We ran LDA on 3R-MoSe$_2$ (R3m, #160) (-0.75% strain applied along the [11-20] axis) and found that its calculated lowest direct bandgap is 1.491 eV. In the lab, unstrained MoSe2 (P63/mmc) shows a smallest direct gap of 1.57 eV (300 K, A exciton transition energy, exciton binding not added).

When rock-salt CaO (Fm-3m, #225) (-1.5% strain applied along the [110] axis) is calculated with rigid-ion Morse (force field), the total energy per atom referenced to zero strain is 1.354 meV per atom and the applied uniaxial stress (σ > 0 for tension) is -2.124 GPa.

When BaZnO2 (Cmcm) is calculated with HSE06+BSE, the refractive index at 589 nm including excitonic effects is 2.132.

We ran rVV10 on SnZrTiSe$_6$ (R3, #146) (same cell size and shape as HfZrSnSe$_6$) and found that its calculated band gap is 0.0 eV.

When ordered Hf$_{0.5}$Zr$_{0.5}$STe (Cm, #8) is calculated with rVV10, the mean density of states in a window of roughly ±0.2 eV centred on E$_F$ is 0.127 states/eV per atom, the Voigt–Reuss–Hill shear modulus is 18.59 GPa, the isotropic Young's modulus in the Voigt–Reuss–Hill (VRH) scheme is 46.55 GPa and the Poisson's ratio (Voigt–Reuss–Hill average) is 0.252.

We ran rev-vdW-DF2 on PbSi2CGe2 (Imm2) and found that its mean density of states in a window of roughly ±0.2 eV centred on E$_F$ is 0.368 states/eV per atom.

When wolframite-type TaGaO$_4$ (under uniaxial strain of +1% in the [100] direction, other dimensions fixed) is calculated with r²SCAN (remark: without LO-TO splitting), the maximum zone-center phonon frequency (no LO-TO splitting) is 830 cm^-1.

We ran r²SCAN on Cu$_2$AgPt (P2/m, #10) and found that its dimensionless electron–phonon coupling λ$_{el}$-ph is 0.147 and its electron mean free path at room temperature is 27.97 nm.

When GaCu$_2$Ag (P-6m2, #187) is calculated with LDA, the mean density of states in a window of roughly ±0.2 eV centred on E$_F$ is 0.217 states/eV per atom and the mean Fermi velocity ⟨v$_F$⟩ is 9.710 10⁵ m/s.

We ran GGA-PBEsol on CdCaAsH (P6$_3$mc, #186) (+0.5% strain applied along the [11-20] axis) and found that its atomic volume is 20 Å3/atom.

We ran MACE-MPA-0 (machine-learned potential) on GaInZn$_3$Se$_6$ (R3m, #160) and found that its C$_{11}$ is 60.11 GPa, its C$_{12}$ is 34.12 GPa, its C$_{13}$ is 1.71 GPa, its C$_{33}$ is 14.95 GPa and its C$_{44}$ is -10.02 GPa.

When SrPtCu4 (P-6m2) is calculated with SCAN, the formation enthalpy is -0.3 eV atom⁻¹.

When TaNb3W2Mo2 (I4mm) is calculated with LDA (remark: doubtful: it includes the strain energy of another functional's geometry), the formation enthalpy is -0.1 eV atom⁻¹.

We ran GGA-PBEsol on MgCd2S2Te (P3m1) (+4.5% biaxial strain in the (0001) plane, other dimensions held) (remark: without LO-TO splitting) and found that its maximum zone-center phonon frequency (no LO-TO splitting) is 277 cm^-1.

We ran MS2 on GaAsTe$_2$ (R-3m, #166) and found that its formation enthalpy is -0.1 eV atom⁻¹.

We ran PET-OMat-S (machine-learned potential) on CaAg2P (Cm) and found that its compression modulus is 53 GPa.

We ran GGA-PBEsol on KLi2SbSeS3 (Cm) and found that its longitudinal sound velocity v$_l$ (polycrystalline) is 3.793 km/s, its transverse elastic wave velocity in the polycrystal is 2.102 km/s and its Θ$_D$ (elastic) is 241.4 K.

We ran r²SCAN on CdThF6 (Fm-3m) (on the lattice of CaThF6) and found that its wavenumber of the lowest-lying optical phonon at the Brillouin zone centre (negative if imaginary) is 46.35 cm^-1, its direction-averaged optical dielectric constant is 1.962, its directionally averaged long-wavelength refractive index is 1.401 and its extraordinary minus ordinary refractive index is 0.000.

We ran r²SCAN on Al$_3$AgTi (P3m1, #156) (same cell size and shape as TiCuAl$_3$) and found that its mean density of states in a window of roughly ±0.2 eV centred on E$_F$ is 0.537 states/eV per atom, its orientationally averaged unscreened plasma frequency is 4.817 eV, its ħω_p,ab is 4.102 eV, its Drude ħω_p (c-axis component) is 5.996 eV, its ⟨ρλ⟩ (orientational average) is 11.21 10⁻¹⁶ Ω m² and its basal-plane ρλ is 15.10 10⁻¹⁶ Ω m².

We ran r2SCAN+rVV10 on MgCu2VTe4 (I-42m) and found that its calculated band gap is 0.0 eV.

When Al$_4$CoRu$_2$ (R-3m, #166) (-2% strain applied along the [11-20] axis) is calculated with BLYP, the mean density of states in a window of roughly ±0.2 eV centred on E$_F$ is 0.503 states/eV per atom.

We ran vdW-DF on TaZr3CN3 (Pmm2) and found that its atomic volume is 12 Å3/atom.

When normal spinel SnZn$_2$O$_4$ is calculated with GGA-PBEsol, the atomic volume is 12 Å3/atom.

We ran GGA-PBEsol on Sn$_2$Sc$_2$La$_2$N (I4/mmm, #139) and found that its mean density of states in a window of roughly ±0.2 eV centred on E$_F$ is 0.856 states/eV per atom, its Voigt–Reuss–Hill shear modulus is 45.11 GPa, its isotropic Young's modulus in the Voigt–Reuss–Hill (VRH) scheme is 113.3 GPa, its C$_{11}$ is 146.7 GPa, its C$_{12}$ is 62.73 GPa and its C$_{13}$ is 33.94 GPa.